First-principles data

We ran r2SCAN+D4 on RbO₂Cl in Cmcm, no. 63 (+3.6% [001]/[100] shear strain) and found that its total energy per atom referenced to zero strain is 0.500 meV per atom and its τ is 0.227 GPa.
We ran optB88-vdW on HgSb₂Se₂Cl₂ in C2/m, no. 12 (+0.8% (001) biaxial strain) and found that its total energy per atom referenced to zero strain is 0.495 meV per atom and its ⟨σ∥⟩ (tension positive) is 0.344 GPa.
We ran rev-vdW-DF2 on wurtzite indium arsenide in P6₃mc, no. 186 (uniaxially strained by -1.6% along [0001]) and found that its total energy per atom referenced to zero strain is 2.082 meV per atom and its uniaxial stress (tension positive) is -1.391 GPa.
When HfS₃ (hafnium trisulfide) in P2₁/m, no. 11 (uniaxially strained by +4.5% along [010]) is calculated with LDA, the total energy per atom referenced to zero strain is 17.32 meV per atom and the uniaxial stress (tension positive) is 6.326 GPa.
We ran MS-B86bl on CsRb₂Ir₃S₆ in Cm, no. 8 (+1% (001) biaxial strain) and found that its total energy per atom referenced to zero strain is 2.403 meV per atom and its ⟨σ∥⟩ (tension positive) is 1.815 GPa.
When BaAg2SnS2Se2 in C2 (+2% biaxial strain in the (001) plane, other dimensions held) is calculated with r2SCAN, the total energy per atom referenced to zero strain is 4.788 meV per atom and the ⟨σ∥⟩ (tension positive) is 1.342 GPa.
We ran PET-OMat-S (machine-learned potential) on kesterite Ag₂ZnSiS₄ (uniaxially strained by -0.8% along [110]) and found that its total energy per atom referenced to zero strain is 0.304 meV per atom and its uniaxial stress (tension positive) is -0.555 GPa.
When SrTa₂S₅O in Cm, no. 8 (uniaxial [001] strain of +2%, laterally clamped) is calculated with r2SCAN+rVV10, the total energy per atom referenced to zero strain is 1.518 meV per atom and the uniaxial stress (tension positive) is 1.096 GPa.